When the reaction (CH3)3CNH2* → (CH3)3CNH* + H* on Mo(110) is calculated with optB88-vdW//rev-vdW-DF2 (remark: not checked against measurements), the reaction energy E_rxn, non-interacting separate adsorbates is -0.83 eV. We ran RPBE//rev-vdW-DF2 on H₂* → 2 H* on Ir(111) (remark: not checked against measurements) and found that its reaction energy E_rxn, non-interacting separate adsorbates is -0.77 eV. We ran RPBE//rev-vdW-DF2 on *CH₂CHCH → *CH₂CCH + *H over Cu(111) (remark: not checked against measurements) and found that its reaction energy E_rxn, non-interacting separate adsorbates is 0.42 eV. When the reaction [C4H9S]* + MoCl5 → Cl* + [C4H9S]MoCl4 at a full inhibitor layer of butanethiol (bound by BuSH + OH* → C4H9S* + H2O; 5.7 per nm²) on native cobalt oxide, modelled as wurtzite CoO(0001) with 5.7 bridging OH/nm² (1.40 nm² cell) is calculated with rev-vdW-DF2//r²SCAN+rVV10 (remark: not checked against measurements; in the adsorbed product the ligand only bridges to the surface; its electronic state is in doubt; other bonds change too; this method nearly closes the oxide's gap), the reaction energy from the separated reactants to the adsorbed products is 1.18 eV.